With PBEsol, we obtain for the (11-20) CsYMnBr6 surface (No. 149) (film thickness 3.5 Å) a maximum site-projected spin moment of 4.260 Bohr magnetons.

With PBEsol, we obtain for the (100) CrBO4 surface (No. 82) (film thickness 4.6 Å) a maximum site-projected spin moment of 0.788 Bohr magnetons.